Calculated properties

r2SCAN+U shifted to the HSE06 gap run on NiP4O11 (space group P-1) finished: index of refraction at 31° to the b-axis for a wavelength of 589 nm = 1.61, refractive index at 589 nm at 29° to the c axis = 1.62, RI at 589 nm (vibration direction 62° from a) = 1.63
r2SCAN shifted to the HSE06 gap run on trigonal La6Al2GeS14 (space group P3, no. 143) finished: RI at 589 nm (polarization ⊥ c) = 2.64, refractive index at 589 nm for light polarized along c = 2.59
r2SCAN shifted to the HSE06 gap run on tetragonal Ca2AlRuO6 (calcium aluminum ruthenium oxide) (space group P4/mmm, no. 123) finished: RI at 589 nm (polarization ⊥ c) = 2.93, refractive index at 589 nm for light polarized along c = 3.06
r2SCAN+rVV10 shifted to the HSE06 gap run on trigonal Rb2AgRhBr6 (rubidium silver rhodium bromide) (space group P-3m1, no. 164) finished: RI at 589 nm (polarization ⊥ c) = 2.16, refractive index at 589 nm for light polarized along c = 2.13
r2SCAN shifted to the HSE06 gap run on tetragonal InMoSbO6 (space group P42nm, no. 102) finished: RI at 589 nm (polarization ⊥ c) = 2.70, refractive index at 589 nm for light polarized along c = 2.77
r2SCAN+rVV10 shifted to the HSE06 gap run on monoclinic Mg3BiSb (magnesium bismuth antimonide) (space group P21/m, no. 11) finished: b-axis refractive index at 589 nm = 3.86, refractive index at 589 nm at 42° to the c axis = 4.06, RI at 589 nm (vibration direction 44° from a) = 4.19
r2SCAN shifted to the HSE06 gap run on monoclinic Li2PuF8 (lithium plutonium fluoride) (space group C2/m, no. 12) finished: refractive index at 589 nm at 31° to the c axis = 1.78, b-axis refractive index at 589 nm = 1.81, RI at 589 nm (vibration direction 14° from a) = 1.85
r2SCAN+U shifted to the HSE06 gap run on olivine-type lithium iron arsenate finished: n (E ∥ a, λ = 589 nm) = 1.84, b-axis refractive index at 589 nm = 1.82, refractive index at 589 nm for light polarized along c = 1.88